Calculated properties

When Y2Se3 (C2/c) is calculated with SevenNet-0+D3(BJ) (machine-learned potential), the volume is 28 Å³/atom. We ran DFT-PBEsol on Ta3TiP4 (C2) and found that its volume is 15 Å³/atom.